First-principles data

ZnHg2Cd3Te6 [Pm, No. 6] was studied in PBEsol, where its calculated gap between filled and empty levels equals 0.108 eV.
Within r2SCAN0, GaAl7N7As [Pm] is found to have a calculated gap between filled and empty levels of 1.637 eV.
As substituting for Si (site 2 of 4) in SnSi4 [C2/c] (1 in 24) was studied in optB88-vdW, where its calculated gap between filled and empty levels equals 0.000 eV.
Within TPSS, a neutral Si vacancy (site 2 of 9) in Sn2Ge5Si9 [P1] (32-atom cell) is found to have a calculated gap between filled and empty levels of 0.000 eV.
In6SnP4As2Sb [C2] (close pair) was studied in optB86b-vdW, where its calculated gap between filled and empty levels equals 0.000 eV.
An Ag dopant on a Ge site in MnK2GeF6 [R-3, No. 148] (1 in 4) was studied in CAM-B3LYP (remark: doubtful: the cell's symmetry or starting geometry may have kept it from a lower structure), where its calculated gap between filled and empty levels equals 0.000 eV.
Within PBEsol, a neutral Se vacancy (site 2 of 2) in Pb8SSe6Te [Cmmm] (32-atom cell) is found to have a calculated gap between filled and empty levels of 0.000 eV.
Within HSE06, a C dopant on a N site (site 1 of 3) in Al2Ga3InN6 [C2, No. 5] (1 in 18) is found to have a calculated gap between filled and empty levels of 1.402 eV, a net spin moment of the cell of 1 μB and a largest spin moment on one atom of 0.403 μB.
Within PBEsol, a neutral Hf vacancy in HfSiS [P4/nmm] (24-atom cell) is found to have a calculated gap between filled and empty levels of 0.000 eV.
Within r2SCAN+rVV10, a neutral Sb vacancy defect (site 3 of 3) in Al4AsSb3 [I-42m, No. 121] (32-atom cell) is found to have a calculated gap between filled and empty levels of 0.000 eV.
A Bi dopant on a Hg site in stannite-type SnHgCu2Te4 (1 in 4) was studied in r2SCAN, where its calculated gap between filled and empty levels equals 0.000 eV.
Within r2SCAN, a neutral U-on-Ni antisite (6-fold site) in AuBe5-type Ni5U (24-atom cell) is found to have a calculated gap between filled and empty levels of 0.000 eV.
Ga4In2As5Sb [Pm, No. 6] was studied in rev-vdW-DF2, where its calculated gap between filled and empty levels equals 0.000 eV.
A N dopant on an O site in Zn2CsBO3Cl2 [R32, No. 155] (1 in 12) was studied in HSE06, where its calculated gap between filled and empty levels equals 3.088 eV, its net spin moment of the cell equals 1 μB and its largest spin moment on one atom equals 0.513 μB.
A Ti dopant on a Mg site in MgC2 (magnesium acetylide) [P4_2/mnm, No. 136] (1 in 16) was studied in DD-RSH-CAM, where its calculated gap between filled and empty levels equals 2.303 eV, its net spin moment of the cell equals 2 μB and its largest spin moment on one atom equals 1.426 μB.
A neutral Ni-on-U antisite in beta-NiUO4 (24-atom cell) was studied in HSE06, where its calculated gap between filled and empty levels equals 0.000 eV, its net spin moment of the cell equals 6 μB and its largest spin moment on one atom equals 1.434 μB.